Cd1 In1 P1 Te1 [R3m] was studied in r2SCAN (remark: doubtful: the gap is so narrow that the bands may be inverted), where its directionally averaged hole effective mass (harmonic mean) equals 0.109 m₀. Ag2 Se3 Si1 [Cmc2₁] was studied in r2SCAN, where its directionally averaged hole effective mass (harmonic mean) equals 0.749 m₀ and its highest Gamma-point phonon wavenumber of the calculated cell equals 450.2 1/cm. Within SCAN+rVV10, C1 N4 Zr2 [P-3m1] is found to have a directionally averaged hole effective mass (harmonic mean) of 3.921 m₀. Cu1 K1 Mg1 S2 [P2/c] was studied in PBEsol (remark: doubtful), where its directionally averaged hole effective mass (harmonic mean) equals 1.397 m₀. Within TASK, In2 Mg2 Se3 Te2 [P-3m1] is found to have a directionally averaged hole effective mass (harmonic mean) of 0.465 m₀. Within r2SCAN, RbAuS2 [Pmmm] is found to have a directionally averaged hole effective mass (harmonic mean) of 0.820 m₀. Cs3 Sb1 Te3 [R3m] was studied in r2SCAN, where its directionally averaged hole effective mass (harmonic mean) equals 1.195 m₀. Mg3 S1 Te2 [Imm2] was studied in BEEF-vdW, where its directionally averaged hole effective mass (harmonic mean) equals 0.732 m₀, its polycrystalline shear modulus in the Voigt-Reuss-Hill approximation equals 15.02 GPa, its polycrystalline Young's modulus (Hill) equals 39.94 GPa, its Voigt-Reuss-Hill Poisson ratio ν_VRH equals 0.330 and its longitudinal sound velocity v_l (polycrystalline) equals 4.248 km/s.